Calculated properties

Within rev-vdW-DF2//r2SCAN+rVV10, the reaction O-Sb(NMe2)2* + H2O → O-Sb(NMe2)(OH)* + HNMe2 (co-reactant's ligand exchange; following O-H* + Sb(NMe2)3 → O-Sb(NMe2)2* + HNMe2; the grafted Sb is bonded to one O of the surface) on α-cristobalite SiO2(101) with 4.9 single Si-OH groups per nm² (1.63 nm² supercell) (remark: r2SCAN+rVV10 missed its lab check on barriers; a higher saddle may lie on the way; the saddle covers only a later part of the step) is found to have a barrier height referenced to the adsorbed state of 0.33 eV and a transition-state energy relative to the separated reactants of -0.29 eV.